Ge substituting for Si in TiRuSi (Pnma) (1 in 8) was studied in mBEEF (remark: doubtful: it includes the strain energy of another functional's geometry), where its substitutional energy equals 0.42 eV.
Within BLYP, As substituting for P in Pt5NiP (P4/mmm) (1 in 4) (remark: doubtful) is found to have an average DOS within approximately ±0.4 eV of the Fermi level of 1.125 states/eV per atom, a spin polarization ratio near the Fermi energy of -14.55 %, a total spin moment per cell of 2.155 Bohr magnetons and a maximum atom-resolved spin moment of 0.341 Bohr magnetons.